DFT results

When ordered Mg0.25Hg0.25Zn0.5Te [Aem2, orthorhombic] is calculated with LDA, the hole mass (harmonic mean over directions) is 0.164 m_e.

We ran r2SCAN on Mg2BaSi2O7 [C2/c, monoclinic] (under uniaxial strain of +2% in the [100] direction, other dimensions fixed) and found that its hole mass (harmonic mean over directions) is 5.224 m_e, its energy relative to the unstrained cell is 1.473 meV/atom and its uniaxial stress, positive in tension is 1.719 GPa.

We ran vdW-DF3-opt1 on Zr2TiS6 [P-31c] and found that its hole mass (harmonic mean over directions) is 0.655 m_e.

When C7H11NO5 [P-1, triclinic] is calculated with r2SCAN+D3(BJ) (remark: doubtful), the hole mass (harmonic mean over directions) is 6.243 m_e.

We ran r2SCAN on AlIn2PAs2 [Pm, monoclinic] (under uniaxial strain of +2% in the [001] direction, other dimensions fixed) and found that its hole mass (harmonic mean over directions) is 0.144 m_e, its energy relative to the unstrained cell is 4.073 meV/atom and its uniaxial stress, positive in tension is 2.546 GPa.

We ran HLE17 on PtCaO3 [P63mc, hexagonal] and found that its hole mass (harmonic mean over directions) is 2.228 m_e.

When MgSrBa2Te4 [P2/m, monoclinic] is calculated with LDA, the hole mass (harmonic mean over directions) is 0.291 m_e.

When spinel Ga2ZnO4 [Fd-3m, cubic] (ε_[001] = +1.6%, uniaxial) is calculated with r2SCAN (remark: doubtful), the hole mass (harmonic mean over directions) is 1.595 m_e.

When CuKRb2Cs2Sb2 [R-3m, rhombohedral] is calculated with PBEsol, the hole mass (harmonic mean over directions) is 1.440 m_e, the shear modulus (Hill average) is 5.74 GPa, the Young's modulus (Hill average) is 15.29 GPa, the elastic constant C11 is 28.63 GPa and the elastic constant C12 is 12.39 GPa.

When Pb2CdS2Se [Imm2] (+1.5% shear strain between [001] and [100]) is calculated with GLLB-SC, the hole mass (harmonic mean over directions) is 0.291 m_e.

When tetragonal β-Bi2O3 ((001) in-plane biaxial strain of -0.5%) is calculated with PBEsol, the hole mass (harmonic mean over directions) is 3.758 m_e, the energy relative to the unstrained cell is 0.360 meV/atom and the mean in-plane stress, positive in tension is -0.347 GPa.

We ran rMS-RPBEl on C7H7NO2S4 [P21/c, monoclinic] (remark: doubtful) and found that its hole mass (harmonic mean over directions) is 4.945 m_e.

When Bi2MgO6 [P-31m, trigonal] is calculated with PBEsol (remark: doubtful: the gap is so narrow that the bands may be inverted), the hole mass (harmonic mean over directions) is 3.461 m_e.

We ran PBEsol on Rb3SiH7 [P4/mbm, tetragonal] and found that its hole mass (harmonic mean over directions) is 0.931 m_e.

We ran r2SCAN on C16H16N2S4 [P-1, triclinic] (remark: doubtful) and found that its hole mass (harmonic mean over directions) is 6.391 m_e.

We ran r2SCAN+D4 on C10H2I2O2S2 [P21/c, monoclinic] (under 1.5 GPa pressure) and found that its hole mass (harmonic mean over directions) is 1.275 m_e.